Simulation summary

crystal	symmetry	functional	spectral reflectance R(λ) at 450 nm [%]	spectral reflectance R(λ) at 550 nm [%]	spectral reflectance R(λ) at 633 nm [%]	spectral reflectance R(λ) at 650 nm [%]
Ba1 Rh6 Si4	P-6m2, No. 187	DFT (r2SCAN)	48	56	57	57
Ga2 Ni1 Sr2	C2/m, No. 12	DFT (r2SCAN)	48	55	58	59